First-principles data

crystal  symmetry  case  theory  remark  result
ordered Si0.5Ge0.5  P3m1  -2% axial strain in the [0001] direction  GGA-PBEsol  -  strain energy 4.371 meV per atom; uniaxial stress (tension positive) -3.237 GPa
orthorhombic zinc monoantimonide  Pbca  +2% axial strain along [100] at fixed cross-section  r²SCAN  -  strain energy 2.827 meV per atom; uniaxial stress (tension positive) 1.800 GPa
ordered GaTe0.5Se0.5  -  two-dimensional (2D) nanosheet, +3% in-plane biaxial strain  r²SCAN  -  strain energy 14.73 meV per atom; mean normal membrane stress (tension positive) 2.338 N/m
cubic perovskite potassium trifluoronickelate  -  +2.4% axial strain in the [110] direction  PET-OMat-S (machine-learned potential)  -  strain energy 2.246 meV per atom; uniaxial stress (tension positive) 2.246 GPa
TiRuIrAl  P4mm  -1% axial strain in the [110] direction  GGA-PBEsol  -  strain energy 1.655 meV per atom; uniaxial stress (tension positive) -3.438 GPa
Cu4PdNiSn2  Pmm2  (001) biaxial strain, ε = -1%  MACE-MPA-0 (machine-learned potential)  -  strain energy 1.647 meV per atom; average of the two in-plane principal stresses (tension taken as positive) -1.841 GPa
Li3Cr2Zn3  P4mm  +1.5% biaxial strain in the (001) plane, other dimensions held  SevenNet-l3i5 (machine-learned potential)  doubtful: it relaxed to a cell whose proportions differ from the given one's by over 8%  strain energy 1.899 meV per atom; average of the two in-plane principal stresses (tension taken as positive) 1.272 GPa
Ta5W2C7  R-3m  +2% uniaxial strain along [1-100]  PET-OMat-S (machine-learned potential)  -  strain energy 5.585 meV per atom; uniaxial stress (tension positive) 7.776 GPa
La2Ru3Fe3Si4  P2/m  -1% axial strain in the [010] direction  MACE-MPA-0 (machine-learned potential)  -  strain energy 0.464 meV per atom; uniaxial stress (tension positive) -0.876 GPa
zinc tin trioxide  C2/m  +1.2% axial strain in the [010] direction  GGA-PBE  doubtful: it includes the strain energy of another functional's geometry  strain energy -2.604 meV per atom
ordered In0.75Al0.25P0.25As0.75  R3m  (0001) biaxial strain, ε = +1.5%  LDA  -  strain energy 4.704 meV per atom; average of the two in-plane principal stresses (tension taken as positive) 1.954 GPa
rock-salt lanthanum monoarsenide  -  +0.5% axial strain in the [111] direction  GGA-PBEsol  -  strain energy 0.161 meV per atom; uniaxial stress (tension positive) 0.381 GPa
Al2AsSb  R3m  +1% biaxial strain in the (11-20) plane  TPSS  -  strain energy 2.002 meV per atom; average of the two in-plane principal stresses (tension taken as positive) 1.228 GPa
ZrO2  P42/nmc  -3% biaxial strain in the (001) plane  r2SCAN+SOC  -  strain energy 38.48 meV per atom; average of the two in-plane principal stresses (tension taken as positive) -18.88 GPa
TaWMo2Se8  Pmm2  +3.38% shear strain between [100] and [001]  PBE+D3(BJ)  -  strain energy 5.036 meV per atom; shear stress τ 2.346 GPa
GaAlO3  P2_1  -0.75% axial strain in the [100] direction  GGA-PBE  -  strain energy 0.190 meV per atom; uniaxial stress (tension positive) -0.599 GPa
HgInAlTe4  I-4  +2.4% axial strain in the [110] direction  MACE-MPA-0 (machine-learned potential)  -  strain energy 2.129 meV per atom; uniaxial stress (tension positive) 0.778 GPa
ordered Sn0.2Si0.8C  R3m  ε_biax = +3.6% in the (11-20) plane, all other strains zero  PET-OMAD-S+D3(BJ) (machine-learned potential)  -  strain energy 43.34 meV per atom; average of the two in-plane principal stresses (tension taken as positive) 16.00 GPa
InGa5N6  Cm  ε_biax = +2% in the (001) plane, all other strains zero  PET-OMat-S (machine-learned potential)  -  strain energy 10.82 meV per atom; average of the two in-plane principal stresses (tension taken as positive) 6.741 GPa
AlBiO3  R-3  (0001) biaxial strain, ε = -1.2%  PBE+D3(BJ)  -  strain energy 2.778 meV per atom; average of the two in-plane principal stresses (tension taken as positive) -2.811 GPa
Li2SrNb2O7  I4/mmm  +2% biaxial strain in the (001) plane, other dimensions held  GGA-PBEsol  -  strain energy 11.57 meV per atom; average of the two in-plane principal stresses (tension taken as positive) 7.722 GPa
ordered Cd0.2Zn0.8S0.2Se0.8  R3m  +0.75% axial strain in the [0001] direction  GGA-PBE  -  strain energy 0.326 meV per atom; uniaxial stress (tension positive) 0.664 GPa
ordered Hf0.5Zr0.5O2  Pmmn  +1.6% axial strain in the [001] direction  PET-OMat-S (machine-learned potential)  -  strain energy 2.208 meV per atom; uniaxial stress (tension positive) 3.734 GPa
ordered Hf0.75Zr0.25O2  Pmm2  (001) biaxial strain, ε = -1.6%  GGA-PBE  -  strain energy 10.81 meV per atom; average of the two in-plane principal stresses (tension taken as positive) -9.405 GPa
MoW2O9  Cmmm  +3% axial strain in the [001] direction  GGA-PBEsol  -  strain energy 21.59 meV per atom; uniaxial stress (tension positive) 14.69 GPa
ordered InP0.2As0.8  I-4  (001) biaxial strain, ε = -1%  GFN1-xTB (tight binding)  -  strain energy 0.849 meV per atom; average of the two in-plane principal stresses (tension taken as positive) -0.506 GPa
kesterite copper zinc tin sulphide  -  (001) biaxial strain, ε = +1.6%  MACE-MPA-0 (machine-learned potential)  -  strain energy 1.986 meV per atom; average of the two in-plane principal stresses (tension taken as positive) 0.969 GPa
MgZn3O4  P3m1  +1% uniaxial strain along [0001]  PET-MAD-S 1.6 (machine-learned potential)  -  strain energy 0.526 meV per atom; uniaxial stress (tension positive) 1.423 GPa
Ga2AlP3  P3m1  (0001) biaxial strain, ε = +2.4%  GFN1-xTB (tight binding)  -  strain energy 11.25 meV per atom; average of the two in-plane principal stresses (tension taken as positive) 3.304 GPa
27R-carborundum  -  +3.6% axial strain along [1-100] at fixed cross-section  GGA-PBEsol  -  strain energy 19.43 meV per atom; uniaxial stress (tension positive) 16.62 GPa
Cd2Zn2PbGeO8  Pmm2  shear strain of +3% between the [100] and [010] directions  GGA-PBE  -  strain energy 1.168 meV per atom; shear stress τ 0.951 GPa
Sc5AlN6  C2/m  -0.5% uniaxial strain along [100]  GGA-PBE  -  strain energy 0.373 meV per atom; uniaxial stress (tension positive) -1.960 GPa